DFT results

| compound | case | theory | remark | log10 of the forward rate constant in s⁻¹ (200 °C) | log10 of the forward rate constant in s⁻¹ (300 °C) | log10 of the forward rate constant in s⁻¹ (400 °C) | log10 of the reaction probability per collision from the gas (300 °C, if the layer doesn't block it) |
|---|---|---|---|---|---|---|---|
| CH3CH(CH3)OH(ads) → CH3C(CH3)OH(ads) + H(ads) on Ru(0001) at a Cl precoverage of 5.9 nm⁻² | A = 1.02 nm² | harmonic transition-state theory on r2SCAN+rVV10//rev-vdW-DF2 | the same calculation in rev-vdW-DF2 missed its lab check on clean surfaces' barriers; the barrier may be too high, as the path starts above the reactants' lowest state; the barrier may be too low, as DFT didn't follow the whole path; may be too fast, as any rise to the separated fragments isn't counted | -1.4 | 1.3 | 3.1 | -5.8 |